DFT results

PBEsol on rescaled r²SCAN geometries run on HfB2 (P6/mmm), F trapped at a vacancy of B, F next to 3 Hf and 4 B (remark: not checked against measurements) finished: ZPE-uncorrected E_bind(F_i–vacancy) with attraction taken as positive = 3.25 eV, F–vacancy binding energy (relative to interstitial F, positive for attraction, with r2SCAN ZPE correction) = 3.25 eV